First-principles data

HfSnTe4 (#36), Sb_Te defect (site 4 of 4), 1 out of 24 | r2SCAN+D3(BJ) | substitution energy E<sub>sub</sub> 0.91 eV
tau-MnAl (P4/mmm), Cr substituting for Al, 1 in 16 | DFT (PBEsol) (remark: doubtful) | substitution energy E<sub>sub</sub> 0.79 eV
Pd<sub>3</sub>Se (Cmcm), point defect N<sub>Se</sub>, 1 in every 8 substituted | DFT (PBEsol) | substitution energy E<sub>sub</sub> 2.56 eV
ScCuGa<sub>2</sub> (P4/mmm), point defect Hf<sub>Sc</sub>, 1 in every 8 substituted | r2SCAN+SOC | substitution energy E<sub>sub</sub> 0.09 eV
Pd<sub>2</sub>Te<sub>2</sub>SeS, point defect B<sub>Se</sub> in a sheet, 1 in every 4 substituted | r2SCAN+D3(BJ) | substitution energy E<sub>sub</sub> 2.74 eV
CaMg<sub>2</sub>Y<sub>3</sub> (P4/mmm), point defect Li<sub>Mg</sub>, 1 in every 8 substituted | r2SCAN meta-GGA | substitution energy E<sub>sub</sub> 0.56 eV
Pb<sub>3</sub>HfZr<sub>2</sub>O<sub>9</sub> (P3m1), point defect Sr<sub>Pb</sub> (site 3 of 3), 1 in every 9 substituted | WC (remark: doubtful: it includes the strain energy of another functional's geometry) | substitution energy E<sub>sub</sub> -4.38 eV
BaAuCu (P-6m2), point defect Zn<sub>Au</sub>, 1 in every 8 substituted | r2SCAN+SOC (remark: doubtful: it includes the strain energy of another functional's geometry) | substitution energy E<sub>sub</sub> 1.08 eV